Simulation summary

formula, case, method, remark, "average N–Zn bond length (4 bonds of the defect N, 64-site supercell, single k-point) [Å]"
zinc-blende ZnTe, "tellurium-site nitrogen paired with the tellurium vacancy, charge state +1, Cs symmetry", HSE06 at r2SCAN's lattice, the structure may be metastable in r2SCAN; further local modes may be missing, 1.978